r²SCAN+DMFT at 600 K with a fixed double counting, paramagnetic, with an assumed rate for phonons predicts that Mg2MnAu3Sb3 [I-4m2] (remark: sensitive to the assumed scattering) has a DMFT Seebeck coefficient at 600 K of 73 μV K⁻¹.

r²SCAN+DMFT at 600 K with a fixed double counting, paramagnetic, with an assumed rate for phonons gives cubic Au7Mn [Fm-3m] (double counting: fixed, bands: r2scan, kelvin: 600) (remark: sensitive to the assumed scattering) a DMFT Seebeck coefficient at 600 K of 44 μV K⁻¹.

r²SCAN+DMFT at 600 K with a fixed double counting, paramagnetic, with an assumed rate for phonons predicts that Mg2MnCu3Sb3 [Imm2] (double counting: fixed, bands: r2scan, kelvin: 600) (remark: sensitive to the assumed scattering) has a DMFT Seebeck coefficient at 600 K of 68 μV K⁻¹.